At the ωB97X-D3(BJ) level, the reactant complex of the gas-phase ligand exchange HfH2Cl2 + AlH3 → HfH3Cl + AlH2Cl (singlet) shows a Hf–Cl separation for the bond that undergoes scission in the reaction of 2.34 Å, a Hf-Cl Mayer bond order (bond broken by the reaction) of 1.14, an Al–H separation for the bond that undergoes scission in the reaction of 1.70 Å, an Al-H Mayer bond order (bond broken by the reaction) of 0.54, a d(Hf–H) for the bond formed by the reaction of 2.04 Å and a MBO(Hf–H) for the bond formed during the reaction of 0.42. According to ωB97X-D3(BJ), the gas-phase reaction HfCp2Cl2 + Si(NH2)4 → Hf(NHSi(NH2)3)Cp2Cl + HCl (second reactant: a molecular model of an amino group; surface modeled: silicon nitride) has an internuclear separation of the reacting Hf–Cl bond in the first reactant of 2.41 Å, a Hf–Cl Mayer bond order in the first reactant (reacting bond) of 1.03, a Hf partial charge in the first reactant (Hirshfeld scheme) of 0.51 e, a r(H-N) for the reacting bond of reactant 2 of 1.01 Å and a BO_Mayer(H–N) of the reacting bond in reactant 2 of 0.95.